DFT results

| Formula | Space group | System | Functional | Remark | Result |
|---|---|---|---|---|---|
| ScAl3 | R-3m | (0001) surface, ending in ScAl3 over ScAl3 | r²SCAN | - | work function φ 4.4 eV |
| wurtzite aluminum nitride | - | manganese diffusing interstitially, charge state +1 | HSE06 | The lowest form's or the saddle's largest moves, in the smaller cell and then in HSE06, add up to over 0.8 Å, so HSE06's value is less sure; At the highest saddle the closed shell isn't the lowest electronic state; If the spin changes on the way, to 4 unpaired electrons, the barrier in r2SCAN could be as low as 0.92 eV; If the spin changes on the way, to 4 unpaired electrons, the barrier in HSE06 could be as low as 0.72 eV; If the spin changes on the way, to 2 unpaired electrons, the barrier in r2SCAN in the smaller cell could be as low as 1.69 eV | energy barrier for migration within the (0 0 1) plane 3.22 eV |
| ZnBe3Se4 | P-43m | F on Se's site, in the growth that favours it most | r²SCAN with HSE06 band edges | - | formation energy (charge +1, Fermi level at VBM) 0.47 eV; formation energy (charge 0, Fermi level at VBM) 2.93 eV; formation energy (charge -1, Fermi level at VBM) 4.85 eV |
| ZnCd2Te3 | Cc, no. 9 | missing tellurium atom (v_Te), Wyckoff position 4a at (0.14, 0.08, 0.38), chemical potentials most favourable to the defect | r²SCAN+rVV10 with HSE06 band edges | further charges may be stable | formation energy (charge +2, Fermi level at VBM) 0.42 eV; formation energy (charge +1, Fermi level at VBM) 1.57 eV; formation energy (charge 0, Fermi level at VBM) 1.83 eV; formation energy (charge -1, Fermi level at VBM) 3.27 eV; formation energy (charge -2, Fermi level at VBM) 4.69 eV; formation energy (charge -3, Fermi level at VBM) 7.21 eV |